DFT results

Q: What does hybrid DFT (HSE06) give for a neutral sulfur vacancy (VS) (site 1 of 7) in TaMo3S7Te (P3m1) (supercell size: 36 atoms)?
A: The density of states N(E) averaged over approximately EF ± 0.4 eV is 0.076 states/eV per atom.

Q: What does DFT (r2SCAN) give for Sc4Co3Zn (P4/mmm)?
A: The density of states N(E) averaged over approximately EF ± 0.4 eV is 0.507 states/eV per atom, the DOS spin polarization near EF is 16.29 % and the highest spin magnetic moment among all atomic sites is 1.190 Bohr magnetons.

Q: What does r²SCAN+rVV10 give for C15 NbCr2 (Fd-3m)?
A: The density of states N(E) averaged over approximately EF ± 0.4 eV is 1.041 states/eV per atom.

Task: estimate the hybrid DFT (HSE06) result for ZrTiZn4Al10 (P-1).
Answer: density of states N(E) averaged over approximately EF ± 0.4 eV 0.251 states/eV per atom and enthalpy of mixing ΔH_mix from the C2/m end members TiZn2Al5 and ZrZn2Al5 6.657 meV atom⁻¹

Q: What does hybrid DFT (HSE06) give for neutral palladium on the indium site (PdIn) (14-fold site) in CaPd6In6 (C2/m) (supercell size: 26 atoms)?
A: The density of states N(E) averaged over approximately EF ± 0.4 eV is 0.378 states/eV per atom.

Task: estimate the DFT (LDA) result for Ag7AuAl2Sb (Cm).
Answer: density of states N(E) averaged over approximately EF ± 0.4 eV 0.300 states/eV per atom

Task: estimate the DFT (PBEsol) result for Fe substituting for Sn in Mn2CoSn (F-43m) (12.5% Fe) (remark: doubtful).
Answer: density of states N(E) averaged over approximately EF ± 0.4 eV 0.897 states/eV per atom, DOS spin polarization near EF 38.18 %, total spin magnetic moment of the cell 27.99 Bohr magnetons and highest spin magnetic moment among all atomic sites 3.375 Bohr magnetons

Task: estimate the rev-vdW-DF2 result for indium incorporated on the aluminum sublattice (InAl) (next to 6 Al, 6 Ni and 2 Pt) in PtNi2Al3 (Pmmm) (1/12 substitution).
Answer: density of states N(E) averaged over approximately EF ± 0.4 eV 0.413 states/eV per atom

Q: What does rev-vdW-DF2 give for Hf12Ga3SiC8 (P-62m) (dopants on mutually distant sites)?
A: The density of states N(E) averaged over approximately EF ± 0.4 eV is 0.239 states/eV per atom.

Task: estimate the hybrid DFT (HSE06) result for Pt2NiTe6 (P-31m).
Answer: density of states N(E) averaged over approximately EF ± 0.4 eV 0.302 states/eV per atom

Task: estimate the sX-LDA result for a neutral Mg vacancy (next to 2 Cu, 1 Ir, 5 La and 4 Mg) in Mg4La2IrCu (Amm2) (24-atom cell).
Answer: density of states N(E) averaged over approximately EF ± 0.4 eV 0.572 states/eV per atom

Q: What does r²SCAN+rVV10 give for LiMn3Pt4Sn4 (P-43m)?
A: The density of states N(E) averaged over approximately EF ± 0.4 eV is 0.494 states/eV per atom, the DOS spin polarization near EF is -14.76 %, the highest spin magnetic moment among all atomic sites is 4.157 Bohr magnetons and the enthalpy of mixing ΔH_mix from the F-43m end members LiPtSn and MnPtSn is 2.891 meV atom⁻¹.

Q: What does hybrid DFT (HSE06) give for silver incorporated on the palladium sublattice (AgPd) (site 1 of 2) in D022 NbPd3 (1/27 substitution)?
A: The density of states N(E) averaged over approximately EF ± 0.4 eV is 0.363 states/eV per atom.

Task: estimate the r²SCAN+SOC result for a neutral boron interstitial defect (B_i) in Ta5NbC6 (P-3m1) (supercell size: 48 atoms).
Answer: density of states N(E) averaged over approximately EF ± 0.4 eV 0.293 states/eV per atom

Task: estimate the v2-sregTM result for PtNiGe (P4/nmm).
Answer: density of states N(E) averaged over approximately EF ± 0.4 eV 0.223 states/eV per atom

Q: What does hybrid DFT (HSE06) give for yttrium incorporated on the barium sublattice (YBa) in Ba4BiSe2 (I41/amd) (1/16 substitution)?
A: The density of states N(E) averaged over approximately EF ± 0.4 eV is 0.569 states/eV per atom.

Q: What does optPBE-vdW give for rhenium incorporated on the manganese sublattice (ReMn) (site 1 of 2) in Ti4Mn3Rh (Pmmm) (1/12 substitution)?
A: The density of states N(E) averaged over approximately EF ± 0.4 eV is 0.884 states/eV per atom, the DOS spin polarization near EF is -29.70 %, the total spin magnetic moment of the cell is 3.848 Bohr magnetons and the highest spin magnetic moment among all atomic sites is 0.778 Bohr magnetons.

Task: estimate the TM result for ScZrS (P4/nmm).
Answer: density of states N(E) averaged over approximately EF ± 0.4 eV 0.816 states/eV per atom

Q: What does DFT (r2SCAN) give for lutetium incorporated on the yttrium sublattice (LuY) in MgYCu (P-62m) (dopant: Lu, 5.56%)?
A: The density of states N(E) averaged over approximately EF ± 0.4 eV is 0.798 states/eV per atom.

Q: What does r²SCAN+SOC give for Hf2Zr4CN5 (Pmmm)?
A: The density of states N(E) averaged over approximately EF ± 0.4 eV is 0.300 states/eV per atom.

Task: estimate the hybrid DFT (HSE06) result for a neutral native yttrium interstitial (Y_i) in YNi3Zn2 (Cmmm) (supercell size: 36 atoms).
Answer: density of states N(E) averaged over approximately EF ± 0.4 eV 0.444 states/eV per atom

Task: estimate the DFT (PBEsol) result for Sc2ZrAl5 (I4/mmm) (remark: doubtful: it relaxed to a cell whose proportions differ from the given one's by over 8%).
Answer: density of states N(E) averaged over approximately EF ± 0.4 eV 0.511 states/eV per atom

Q: What does r²SCAN+rVV10 give for cobalt incorporated on the iron sublattice (CoFe) (8-fold site) in Fe3Ni (P2/m) (dopant: Co, 16.7%)?
A: The density of states N(E) averaged over approximately EF ± 0.4 eV is 0.640 states/eV per atom, the DOS spin polarization near EF is -59.55 %, the total spin magnetic moment of the cell is 17.5 Bohr magnetons and the highest spin magnetic moment among all atomic sites is 2.937 Bohr magnetons.

Task: estimate the DFT (LDA) result for In substituting for Ge (site 1 of 3) in Pt2Ni12Ge7 (P-6) (1 in 14).
Answer: density of states N(E) averaged over approximately EF ± 0.4 eV 0.520 states/eV per atom